Simulation summary

Task: estimate the ωB97M-V//PBE0-D3(BJ) in PySCF result for the gas-phase reaction BMe2(dmae) → BMe2 + dmae (dmae: 2-dimethylaminoethoxo) (remark: not checked against measurements).
Answer: bond-breaking enthalpy at 298 K 584.4 kJ/mol

Q: What does ωB97M(2)//PBE0-D3(BJ) give for the gas-phase reaction AlMe2(hmds) → AlMe2 + hmds (hmds: bis(trimethylsilyl)amido) (remark: not checked against measurements)?
A: The bond-breaking enthalpy at 298 K is 479.8 kJ/mol.

Task: estimate the ωB97M-V//PBE0-D3(BJ) result for the gas-phase reaction BMe(NH2)2 → B(NH2)2 + Me (remark: not checked against measurements).
Answer: bond-breaking enthalpy at 298 K 446.3 kJ/mol, ΔrG (298 K, 1 bar) 399 kJ/mol, ΔrG (500 K, 1 bar) 365 kJ/mol and ΔrG (700 K, 1 bar) 331 kJ/mol

Q: What does PBE0-D3(BJ) give for the gas-phase reaction Sr(OEt)2 → Sr(OEt) + OEt (remark: not checked against measurements)?
A: The bond-breaking enthalpy at 298 K is 353.9 kJ/mol and the entropy of reaction, ΔS_rxn (T = 298 K, P = 1 bar) is 152 J/(mol K).